Computed values

| Formula | Case | Theory | Remark | Result |
|---|---|---|---|---|
| interstitial H near the interface of pseudomorphic Al0.25Ga0.75N on GaN(0001) | 2.5 Å into the GaN from interface 2, the N face, (000-1), of GaN against Al0.25Ga0.75N, bonded to 1 N at charge +1, bonded to 3 Ga at charge -1 | HISS | one site in one model; the same calculation in HSE06 missed its lab check | Hubbard U of the defect level, U_eff, with q = 0 as the middle charge state -1.89 eV |
| β-Si<sub>3</sub>N<sub>4</sub>(0001) with surface densities of 6.0 nm⁻² for NH<sub>2</sub> and 6.0 nm⁻² for NH | band of the Si-N stretch of NH bonded to Hf and Si (2 modes per cell) at the reacting site after the step N-H* + Hf(NEtMe)4 → N-Hf(NEtMe)3* + HNEtMe, 1.5 nm² cell | rev-vdW-DF2 | such values missed their lab check in r2SCAN+rVV10; the product may have lower forms | ω<sub>harm</sub> (intensity-weighted mean) 859 cm-1 |
| low-density non-crystalline InGaZnO<sub>4</sub> (mass density 5.24 g/cm³) | O atom (bonded to 1 In, 1 Ga and 1 Zn at 1.80 to 2.11 Å), defect-free, quenched sample 4 | HSE06 on r²SCAN geometries | such values missed their lab check; a learned potential made the glass | ¹⁷O quadrupolar coupling constant C_Q 4.94 MHz |
| gas-phase reaction HfCl4 + SiH3OSiOSiH3 → Hf(SiCl(OSiH3)2)Cl3 | second reactant: a molecular model of a twofold Si, which is a silylene; surface modeled: silica | r²SCAN-D4//ωB97X-D3(BJ) | not checked against measurements | H(TS) − ΣH(isolated starting reactants) at 298 K for step 2 of 2 on the singlet path -50.1 kJ mol⁻¹ |
| (0001)-oriented wurtzite Al<sub>0.67</sub>Sc<sub>0.33</sub>N between shorted (111)-oriented platinum electrodes | 8 cation planes thick, ordered alloy with zigzag chains of the rarer cation, at +1% biaxial strain, fcc Pt strained to fit the film, abrupt single-domain model | PBEsol on r²SCAN+rVV10 geometries | the same calculation in r2SCAN+rVV10 missed its lab check; includes any change in the interface's bonding | switching-induced shift of the electron injection barrier (P away from minus toward the electrode) -0.19 eV |
| gaseous CoMe(CO)3 | name: tricarbonyl(methyl)cobalt | ωB97X-D3(BJ) | a ground state's spin is unsure | vibrational zero-point energy 1.673 eV |
| gas-phase reaction Ag(hfac)(PMe3) → Ag(hfac) + PMe3 | hfac: hexafluoroacetylacetonato | a collision-limit estimate on r²SCAN-D4//PBE0-D3(BJ) | not checked against measurements | upper-limit estimate of log10(k<sub>∞</sub> / s⁻¹) at T = 200 °C -3.1; upper-limit estimate of log10(k<sub>∞</sub> / s⁻¹) at T = 300 °C 0.6; upper-limit estimate of log10(k<sub>∞</sub> / s⁻¹) at T = 400 °C 3.2 |
| amorphous In-Ga-Zn oxide (In:Ga:Zn = 2:2:1) | O atom (bonded to 2 In and 1 Zn; to 3 In and 1 Zn without the defect; 1.81 Å from the defect) at interstitial H (charge -1; as a hydroxyl; nearest metals In at 2.5 Å, Zn at 2.5 Å, In at 2.9 Å, Zn at 3.0 Å and In at 3.2 Å) | LAK on r²SCAN geometries | such values missed their lab check; a learned potential made the glass; metals trap two of the electrons, and in HSE06 such forms are almost never as stable as charge +1; includes a lasting rearrangement of the glass | ¹⁷O quadrupolar coupling constant C_Q -3.23 MHz |
| amorphous 1:1:2 indium-gallium-zinc oxide | In atom (bonded to 5 O; to 6 O without the defect; 3.66 Å from the defect) at an O vacancy (charge +2; the missing O was bonded to 2 In and 2 Zn; nearest metals Zn at 2.1 Å, In at 2.1 Å, In at 2.5 Å, Zn at 2.7 Å and Zn at 3.3 Å) | r²SCAN | not checked against measurements; a learned potential made the glass; without the cell's charged background, about 0.2 eV higher per unit of positive charge; with the core hole its sign may differ | initial-state In 1s core-level binding energy shift relative to the In average in the defect-free film 0.28 eV; initial-state In 1s core-level binding energy shift relative to the same atom in the defect-free structure 0.29 eV |
| gas-phase reaction SnMe3(OEt) → SnHMe3 + MeCHO | - | transition-state theory on ωB97M-V//PBE0-D3(BJ) | not checked against measurements | common logarithm of the unimolecular rate coefficient in the high-pressure limit (s⁻¹), 200 °C -9.8; common logarithm of the unimolecular rate coefficient in the high-pressure limit (s⁻¹), 300 °C -5.7; common logarithm of the unimolecular rate coefficient in the high-pressure limit (s⁻¹), 400 °C -2.9 |
| 2-atom W cluster on the Al(111) surface | lowest form found, including any reaction with the surface | r²SCAN+rVV10 | this method missed its lab check; includes a reaction with the surface | per-atom dissociation energy of the supported cluster into isolated adatoms 1.36 eV; detachment energy of one atom to an isolated adatom 2.71 eV; per-atom energy with the bulk metal as zero 3.34 eV; binding energy per atom relative to free atoms (positive = bound) 5.01 eV |
| a 2-atom Ru cluster on bare rutile TiO2(110) | lowest flat-lying form | r²SCAN+rVV10 | depends on the slab's thickness | minimum Ru–Ru distance within the cluster 2.37 Å; closest contact with a surface O atom 1.95 Å; Q<sub>Bader</sub> of the cluster 0.70 e; net spin magnetisation of the cluster by Hirshfeld partitioning 0.0 Bohr magnetons; cluster/support interaction energy with the isolated cluster kept at its adsorbed geometry (positive for attraction) 4.45 eV |
| cleavage of chlorine from surface-bound Al(CH<sub>3</sub>)Cl, with Al(CH<sub>3</sub>) and Cl both staying adsorbed, on RuAl(100) terminated by aluminum | - | rev-vdW-DF2 | - | breaking Al-Cl bond distance at the TS 3.84 Å; ν<sub>imag</sub> of the transition state (magnitude, slab frozen) 16 cm-1; Q<sub>ads</sub>^TS (Bader, net) 0.10 e; E<sub>ZPE</sub>(TS) − E<sub>ZPE</sub>(IS) -0.02 eV |
| amorphous Al<sub>2</sub>O<sub>3</sub> with 7.2 OH/nm² | reaction [C2H5O]* + Hf(NMe2)4 → NMe2* + [C2H5O]Hf(NMe2)3 (Hf(NMe2)4 = tetrakis(dimethylamido)hafnium) at a full inhibitor layer of ethanol (bound by EtOH + OH* → C2H5O* + H2O; 5.4 per nm²), less one molecule per cell,, 1.11 nm² cell, gas at 10 Pa | transition-state theory on ωB97M-V//r²SCAN+rVV10 | not checked against measurements; from a constrained structure, not a true saddle; one patch of a glass that a learned potential made; the slab has a lower form; with estimated vibrations | Arrhenius activation energy of the reaction from the adsorbed state at 250 °C 1.11 eV; log10(k/s⁻¹) from the adsorbed state at 250 °C -0.7; log10 of the back-reaction rate constant in s⁻¹ at 250 °C 4.8; log10 of the reactive uptake coefficient at 250 °C -11.4 |
| Si<sub>3</sub>H<sub>8</sub>(a) → SiH<sub>3</sub>SiH<sub>2</sub>SiH<sub>2</sub>(a) + H(a) on Si-terminated C54-TiSi<sub>2</sub>(111) with 8.8 atoms/nm² of predeposited Si | 1.36 nm² cell | harmonic transition-state theory on RPBE//rev-vdW-DF2 | - | log10 of the reverse reaction rate per site in s⁻¹ at unit coverages and 300 °C -0.1; log10 of the reactive sticking coefficient at 300 °C -15.6 |
| aqueous cleavage of the Zn-O bond of Zn(OH)(H2O)2-OZn(OH)(H2O)2 (a cluster model of an oxide of In, Ga, Zn or Sn, such as IGZO or ITO) by NH2OH (by its O) | 3 further explicit waters, etchant at 1 mol/L, a path on which the metal first binds the new group | PBE0-D3(BJ)/SMD//B3LYP-D4 | this method missed its lab check; the change with temperature is unreliable; the metal has fewer neighbors than in many solids, so may react far more easily than its film; the metal may hold too few waters; ωB97M-V's barriers on metals are below measured ones; forms with a further bridge, which can be much lower, were left out | common logarithm of the transition-state theory (TST) rate per bond per second in 1 molar etchant at 80 °C 6.1 |
| indium zinc oxide (amorphous, 1 In per 2 Zn) | In atom (bonded to 6 O at 2.07 to 2.46 Å), defect-free, quenched sample 2 | LAK on r²SCAN geometries | such values missed their lab check, which had only other elements; a learned potential made the glass | ¹¹⁵In NQCC (C_Q) -219 MHz |
| β-NiAl | Sb<sub>Al</sub> | r²SCAN | not checked against measurements | elastic dipole P, with P<sub>ij</sub> = P δ<sub>ij</sub> (positive for expansion of the host) 8.6 eV |
| bare W(110) versus amorphous Si<sub>3</sub>N<sub>4</sub> with 4.3 NH<sub>2</sub> and 4.3 NH per nm² | initial uptake of Mo(CO)6 after the inhibitor trimethylamine (100 Pa; a full layer wherever it stays), precursor at 10 Pa | transition-state theory on optB88-vdW//r²SCAN+rVV10 (no better than guessing on published processes) | r2SCAN+rVV10 missed its lab check on sticking probabilities; first steps on ideal surfaces, not a film's selectivity; one patch of a glass that a learned potential made; the slab has a lower form; this approach missed its lab check on selectivity; uptake on W(110) is rough | log10 of the uptake selectivity for W(110) over Si<sub>3</sub>N<sub>4</sub> (ratio of rates) at 150 °C -0.7; log10 of the uptake selectivity for W(110) over Si<sub>3</sub>N<sub>4</sub> (ratio of rates) at 250 °C -1.0; log10 of the uptake selectivity for W(110) over Si<sub>3</sub>N<sub>4</sub> (ratio of rates) at 350 °C -1.1 |
| Ge(100)-p(2×2) + 7.8 Br/nm², adsorbed on the bare buckled-dimer surface | reaction HBr(g) → Br(surface) + 1/2 H2(g), 1.28 nm² cell | HSE06//r²SCAN+rVV10 | r2SCAN+rVV10 missed its lab check on metals; a rebuilt layer, which a real surface needn't reach | ΔE<sub>r</sub> averaged over coverage from 0 to this value -0.90 eV |
| zinc-blende BP | Sb<sub>B</sub>, neutral | r²SCAN + T-matrix and Boltzmann transport | this method missed its lab check; rough, as it's largely extrapolated to long waves; rough, as its electronic state depends on the k-points | phonon thermal conductivity at 300 K and a defect density of 1 × 10²¹ cm⁻³ 30.7 W/m-K |
| gaseous As(NMe2) | name: (dimethylamido)arsenic | B2GP-PLYP-D3(BJ)//ωB97X-D3(BJ) | not checked against measurements; a ground state's spin is unsure | EA_v 0.67 eV; adiabatic electron affinity (AEA) 0.77 eV |
| the reaction PF3* → PF2* + F* on Co(0001) | - | rev-vdW-DF2 | - | breaking P-F bond distance at the TS 2.15 Å; ν<sub>imag</sub> of the transition state (magnitude, slab frozen) 213 cm-1; Q<sub>ads</sub>^TS (Bader, net) -0.56 e; E<sub>ZPE</sub>(TS) − E<sub>ZPE</sub>(IS) -0.05 eV |
| adsorbate-free Si(100) with buckled Si-Si dimers in a p(2×2) arrangement | Cl atom (in ClSi; bonded to Si) of reacted SiCl2 (split into ClSi (on Si) and Cl (on Si)), coverage 0.85 per nm² | HSE06 ΔSCF on r²SCAN+rVV10 geometries | its lab check passed, but had no case like this; other products may be lower | Cl 2p3/2 BE (vs. E<sub>vac</sub> of the adsorbate-free surface, one-point calibration to experiment) 204.33 eV |